Q: What does r2SCAN give for TlAu3S2 (110) (space group No. 46)?
A: The E_surf is 0.52 J/m².

Task: estimate the r2SCAN+rVV10 result for CuPd3O4 (011) (space group No. 58).
Answer: E_surf 1.73 J/m²

Task: estimate the r2SCAN result for θ-TaN (20-21) (space group No. 187).
Answer: E_surf 3.25 J/m²

Q: What does r2SCAN give for the (100) surface of Y7Ta3O18 (space group P-1)?
A: The E_surf is 1.31 J/m².

Task: estimate the r2SCAN result for SiTe2O8 (110) (space group No. 13).
Answer: E_surf 1.08 J/m²

Task: estimate the r2SCAN+rVV10 result for Na4Pd2TeSe2S (201) (space group No. 8).
Answer: E_surf 0.46 J/m²

Task: estimate the r2SCAN result for Li2PdSi (0001) (space group No. 194).
Answer: E_surf 0.22 J/m²

Task: estimate the r2SCAN result for the (111) surface of Co2BeSi (space group Fm-3m).
Answer: E_surf 2.98 J/m²

Task: estimate the r2SCAN+U result for the (10-1) surface of Zn10Ni3O16 (space group C2/m) (no spin) (remark: may be polar).
Answer: E_surf 1.21 J/m²

Task: estimate the r2SCAN+rVV10 result for TlMo3Te3 (23-50) (space group No. 176).
Answer: E_surf 0.32 J/m²

Q: What does r2SCAN give for LiRuAlH6 (0001) (space group No. 146)?
A: The E_surf is 0.11 J/m².

Task: estimate the r2SCAN result for HfZrCu (203) (space group No. 129).
Answer: E_surf 2.07 J/m²

Q: What does r2SCAN+U+rVV10 give for the (31-1) surface of Cu(CO)(N2)(BF4) (space group Cm)?
A: The E_surf is 0.12 J/m².

Q: What does r2SCAN+rVV10 give for the (100) surface of Ga2Ti2TaNbO12 (space group Cmm2)?
A: The E_surf is 1.27 J/m².

Task: estimate the r2SCAN result for the (0001) surface of FeCo2Si6 (space group P-3m1).
Answer: E_surf 1.67 J/m²

Q: What does r2SCAN give for the (0001) surface of TmGeO (space group P-3m1)?
A: The E_surf is 1.19 J/m².

Q: What does r2SCAN give for the (0001) surface of Cu2BN (space group P-3m1)?
A: The E_surf is 0.06 J/m².

Task: estimate the r2SCAN result for TiNiZn2 (100) (space group No. 216) (ISPIN = 1).
Answer: E_surf 2.01 J/m²

Task: estimate the r2SCAN result for W2OsN (20-21) (space group No. 187).
Answer: E_surf 3.47 J/m²

Task: estimate the r2SCAN result for Zn2TeS (102) (space group No. 122).
Answer: E_surf 0.38 J/m²

Q: What does PBEsol give for Sc2Nb2AlC3 (10-10) (space group No. 194)?
A: The E_surf is 1.69 J/m².

Q: What does r2SCAN give for Fe3Rh (102) (space group No. 139)?
A: The E_surf is 2.50 J/m².

Q: What does r2SCAN give for the (001) face of anduoite (RuAs2)?
A: The E_surf is 1.56 J/m².

Task: estimate the r2SCAN result for RhCuSi (101) (space group No. 62).
Answer: E_surf 1.49 J/m²